Computed values

Q: What does v2-sregTM give for cubic Ti3Ni (Pm-3n, #223)?
A: The N(E) within ~0.4 eV of EF is 1.308 states/eV per atom.